DFT results

formula; space group; case; theory; result
TiMo2S8; P-3m1; at p = 2 GPa; rev-vdW-DF2; calculated energy band gap 0.00 eV
Sr3TiPbO7; I4mm; -; MACE-MPA-0+D3(BJ) (machine-learned potential); ΔHf -2.66 eV per atom